Computed values

Within HSE06 hybrid DFT, titanium tin oxide (Ti$_2$Sn$_3$O$_{10}$) in No. 4 is found to have a calculated least direct gap of 3.49 eV, a density of 5.95 g/cm³ and an energy above competing phases of 30 meV/atom.
bismuth iron oxide (Bi$_3$FeO$_6$) in No. 36 was studied in r2SCAN+U, where its calculated band gap equals 2.28 eV.